First-principles data

## Fe₃AlGe, thin (101̄1)-oriented layer, roughly 8 angstroms thick, using the ordered phase's crystallographic axes, outermost aluminum atoms replaced by indium
HSE06 results
remark: doubtful
work function: 4.58 eV

## La₃NPSb [#11], (1 1 0) facet, slab thickness = 11.5 Å
AM05 results
ionization potential: 3.07 eV

## La₃Pd₂Ag [#167]
PBEsol results
density of states within about 0.4 eV of the Fermi level: 0.892 states/eV per atom
shear modulus (Hill average): 12.74 GPa
Young's modulus (Hill average): 35.76 GPa
elastic constant C11: 72.85 GPa
elastic constant C12: 55.61 GPa
elastic constant C13: 52.17 GPa

## Li₄BaBi₂ [#166], (101̄0) facet, slab thickness = 5.6 Å
HSE12 results
remark: doubtful: the cells may differ in a second way, such as a distortion that only some of them made, so their differences needn't come from the stated change
computed band gap: 1.09 eV

## Na₂H₆PtO₆ [#147], isolated sheet, 2-layer-thick film
TASK results
electron affinity: 1.05 eV

## Ba₂Ga₃Si [#187], (112̄0) facet, slab thickness = 8.6 Å
r²SCAN results
surface energy: 0.79 J/m²

## InTaOBr₄ [#5], isolated sheet, 2-layer-thick film
PBEsol results
electron affinity: 5.28 eV

## Ti₃Ru₃Ni₂Al₂ [#38], (0 1 0) facet, slab thickness = 8.3 Å
PBEsol results
surface energy: 2.34 J/m²

## SrCaN4 [C2], Lu substituting for Sr, 1 in 4
r2SCAN-L results
remark: doubtful: it includes the strain energy of another functional's geometry
substitution energy: -0.36 eV

## MgCdHg₂Te₄ [#121], gallium substitutional on mercury (GaHg), substituted fraction x = 1/8
r²SCAN results
computed widest gap near the Fermi level: 0.619 eV
computed gap between filled and empty levels: 0.000 eV

## CsSc₂F₇ [#65], neutral fluorine self-interstitial (Fᵢ), 30-atom simulation cell
MS-PBEl results
net spin moment of the cell: 1 μB
largest spin moment on one atom: 0.466 μB

## Ta₃GeSi₅ [#5], (0 0 1) facet, slab thickness = 19.8 Å
PBEsol results
work function: 4.29 eV

## BaPtBi₃ [#1], lanthanum substitutional on barium (LaBa), substituted fraction x = 1/6
HSEsol results
density of states within about 0.4 eV of the Fermi level: 0.390 states/eV per atom

## KAu2PSe4 [I222]
PBE0 results
onset of strong absorption (10 per μm): 3.649 eV
reflectance at 589 nm: 18.54 %
refractive index at 589 nm: 2.513
extinction coefficient at 589 nm: 0.000
refractive index at 193 nm: 1.830
extinction coefficient at 193 nm: 1.639

## Ti₆CoIn₂ [#189]
r²SCAN results
lattice constant a: 7.602 Å
lattice constant c: 3.152 Å

## Mg3SeTe2 [Cc]
PET-MAD-S 1.6 (machine-learned potential) results
shear modulus (Hill average): 14.76 GPa
Young's modulus (Hill average): 39.36 GPa
Poisson's ratio (Hill average): 0.333
longitudinal speed of sound in a polycrystal: 4.032 km/s
transverse speed of sound in a polycrystal: 2.018 km/s
elastic Debye temperature: 214.4 K